First-principles data

r2SCAN run on triclinic Al2MnSSe3 (P1, No. 1), for T = 600 K finished: a-axis lattice thermal conductivity = 3.0 W m⁻¹ K⁻¹, lattice contribution to the b-axis thermal conductivity = 3.2 W m⁻¹ K⁻¹, phonon thermal conductivity parallel to c = 3.9 W m⁻¹ K⁻¹
r2SCAN+rVV10 run on orthorhombic InMgSb (Pnma, No. 62), for T = 300 K finished: κ_L = 0.58 W m⁻¹ K⁻¹, phonon thermal conductivity of the isotopically pure crystal = 0.58 W m⁻¹ K⁻¹, κ_ph with boundary scattering for 100 nm grains = 0.48 W m⁻¹ K⁻¹, thermal diffusivity of the lattice = 0.40 mm²/s, volumetric specific heat at constant volume = 1.44 MJ/(m³ K), heat-capacity-weighted anharmonic linewidth (% of frequency) = 6.5
r2SCAN run on monoclinic Cu2HgSSe3Si (Cm, No. 8), for T = 300 K finished: a-axis lattice thermal conductivity = 1.4 W m⁻¹ K⁻¹, lattice contribution to the b-axis thermal conductivity = 1.3 W m⁻¹ K⁻¹, phonon thermal conductivity parallel to c = 1.2 W m⁻¹ K⁻¹
r2SCAN run on cubic In2O7Pd2 (Fd-3m, No. 227), for T = 300 K finished: κ_L = 12 W m⁻¹ K⁻¹, phonon thermal conductivity of the isotopically pure crystal = 12 W m⁻¹ K⁻¹, κ_ph with boundary scattering for 100 nm grains = 5.3 W m⁻¹ K⁻¹, thermal diffusivity of the lattice = 4.4 mm²/s, volumetric specific heat at constant volume = 2.75 MJ/(m³ K), heat-capacity-weighted anharmonic linewidth (% of frequency) = 1.6